At the DFT-LDA level, Hf3Ge3N8 (R-3m, No. 166) (remark: doubtful: it includes the strain energy of another functional's geometry) shows a mixing energy relative to Ge3N4 and Hf3N4 in the Fd-3m structure of 180.1 meV per atom.